(112)[1-10] symmetric tilt grain boundary in C11b WSi2, uniaxially strained along the GB normal at 0 K with no lateral relaxation, 42-site bicrystal, minimum width 4.5 Å, GB spacing 14 Å | PBEsol (remark: not checked against measurements) | change in the ideal tensile strength from the perfect crystal's (that being pulled the same way in its smallest cell): -25.2 %
Σ3 (112)[1-10] symmetric tilt grain boundary in bcc W, uniaxially strained along the GB normal at 0 K with no lateral relaxation, 20-site bicrystal, minimum width 2.7 Å, GB spacing 13 Å | RPBE (remark: not checked against measurements; too small to tell from the scatter between runs) | change in the ideal tensile strength from the perfect crystal's (that being pulled the same way in its smallest cell): -6.1 %
(101)[010] symmetric tilt grain boundary in C11b MoSi2, uniaxially strained along the GB normal at 0 K with no lateral relaxation, 30-site bicrystal, minimum width 3.2 Å, GB spacing 15 Å | r²SCAN (remark: not checked against measurements; too small to tell from the scatter between runs) | change in the ideal tensile strength from the perfect crystal's (that being pulled the same way in its smallest cell): -6.0 %